First-principles data

HfBr4 on CH3-passivated amorphous SiO2 with 4.1 Si-bound CH3 groups per square nanometre (coverage 0.69 per nm², intact) was studied in RPBE-D3//r2SCAN+rVV10 (remark: not checked against measurements; one small patch, and a learned potential made the glass), where its adsorption energy E_ads (negative = exothermic) equals -0.65 eV.